{"formula": "As2 Hf1 S2", "sg": "R3̄m", "xc": "DFT-HSE06", "theoretical direct gap Eg^dir [eV]": 1.44}